MgCoCr4O8 (#119) / r²SCAN+U / mn* parallel to the (001) plane 2.9 mₑ / effective electron mass in the c direction 2.3 mₑ
Ba2Rh3IrSn4 (#115), 193Ir Mössbauer spectrum / r2SCAN meta-GGA / Ir isomer shift δ (vs. Ir metal) -0.43 mm/s
NbHTeS (R3m) / r²SCAN+rVV10 / heat of formation -0.77 eV per atom
Sr2ZnTe2F2 (P-4m2) / r2SCAN meta-GGA / elastic tensor component C11 103 GPa / elastic tensor component C12 20.6 GPa / elastic tensor component C13 35.8 GPa / elastic tensor component C33 64.3 GPa / elastic tensor component C44 30.7 GPa / elastic tensor component C66 21.5 GPa
Mn3Ti3Se8 (#166) / r2SCAN meta-GGA / net spin moment 0.00 μB per atom
La4SbAs2S (Imma) / r²SCAN+rVV10 / heat of formation -1.90 eV per atom
Ta2MoB2 (#127) / r2SCAN meta-GGA / occupation n_5d per Ta atom 3.8 / occupied Ta 5d band centre relative to EF -3.43 eV / occupation n_4d per Mo atom 5.2 / occupied Mo 4d band centre relative to EF -2.89 eV / occupation n_2p per B atom 2.6 / occupied B 2p band centre relative to EF -4.13 eV
Y8CuGa2 (#12) / r2SCAN meta-GGA / bulk modulus 51 GPa
PtAsP (#198) / r2SCAN meta-GGA / Bader partial charge averaged over Pt sites -0.26 e / Bader partial charge averaged over As sites 0.23 e / Bader partial charge averaged over P sites 0.03 e
Mg2Pd5Sb (#55) / r2SCAN meta-GGA / ε″ (interband, 0.5 eV) 73 / ε″ (interband, 0.75 eV) 63 / ε″ (interband, 1 eV) 37 / ε″ (interband, 1.25 eV) 29 / ε″ (interband, 1.5 eV) 28 / ε″ (interband, 2 eV) 19
Pt2AuIn2 (#127) / r2SCAN meta-GGA / Pt-5d N(EF) per eV per Pt atom 0.23 / Au-5d N(EF) per eV per Au atom 0.086 / In-5s N(EF) per eV per In atom 0.072 / In-5p N(EF) per eV per In atom 0.35
TmAl (#57) / r2SCAN meta-GGA / density of states at the Fermi level 0.63 per eV per atom
PdAu2Bi (F-43m) / r2SCAN meta-GGA / heat of formation -0.03 eV per atom
Mg2TiRh4In (#123) / r2SCAN meta-GGA / occupation n_3d per Ti atom 2.7 / occupied Ti 3d band centre relative to EF -2.62 eV / occupation n_4d per Rh atom 8.6 / occupied Rh 4d band centre relative to EF -2.47 eV / occupation n_5s per In atom 1.2 / occupied In 5s band centre relative to EF -6.53 eV
BaMg3In2 (P63/mmc) / r2SCAN meta-GGA / 400–700 nm absorption cross section per volume of a sphere in water in the small-particle limit 17 μm²/μm³ / 700–1350 nm absorption cross section per volume of a sphere in water in the small-particle limit 5.5 μm²/μm³
Sr2BeSi2O7 (#113) / r2SCAN meta-GGA / elastic tensor component C11 199 GPa / elastic tensor component C12 77.2 GPa / elastic tensor component C13 66.9 GPa / elastic tensor component C33 194 GPa / elastic tensor component C44 55.6 GPa / elastic tensor component C66 80.2 GPa